HSE06 predicts that Cu2I3(010) surface [Cc] (film 18.4 angstroms in thickness) has a work function of 6.4 eV.

TM gives PtCu(001) surface [I41/amd] (film 9.5 angstroms in thickness) a work function of 5.4 eV.

r2SCAN+SOC gives La3Pd2Si2N3(100) surface [I4/mmm] (film 3.9 angstroms in thickness) a work function of 2.7 eV.

vdW-DF2 gives Ta2Ru(001) surface [I4/mmm] (film 19.3 angstroms in thickness) a work function of 4.5 eV.

HSEsol gives CaIrCoSi2(100) surface [I-4m2] (film 7.9 angstroms in thickness) a work function of 4.2 eV.

HSE06 predicts that the (001) surface of CoGe [Pnma] (9.1 Å film) has a work function of 4.5 eV.

HSEsol+SOC gives PdTl2(101) surface [I4/mcm] (film 6.5 angstroms in thickness) a work function of 4.1 eV.

HSE06 gives CaPtGa(11-20) surface [P-6m2] (film 10.7 angstroms in thickness) a work function of 3.6 eV.

r2SCAN+SOC gives D1a MoNi4(101) surface (film 8.9 angstroms in thickness) a work function of 4.8 eV.

PBEsol gives Co5Ag3(100) surface [Imm2] (film 3.9 angstroms in thickness) a work function of 4.4 eV.

optB88-vdW predicts that V5Si(010) surface [Cmmm] (film 18.3 angstroms in thickness) has a work function of 4.7 eV.

PBEsol gives Ti3Cu4Al2(11-20) surface [P-3m1] (film 4.2 angstroms in thickness) a work function of 4.4 eV.